First-principles data

| crystal | case | method | remark | ¹⁷O quadrupole coupling constant (C_Q) [MHz] | EFG tensor asymmetry |
|---|---|---|---|---|---|
| amorphous InGaZnO4 cooled from the melt at 3 K/ps | O atom (neighbours Ga at 1.92 Å (which has 5 O), Zn at 1.97 Å (3 O), In at 2.30 Å (5 O), In at 2.37 Å (6 O); 3.67 Å from the defect) at an O vacancy (charge +2; the missing O was bonded to 1 In, 1 Ga and 1 Zn; nearest metals Zn at 2.3 Å, Zn at 2.8 Å, Ga at 3.0 Å, Ga at 3.0 Å and In at 3.2 Å) | HSE06 on r2SCAN geometries | such values missed their lab check; a learned potential made the glass | 2.25 | 0.56 |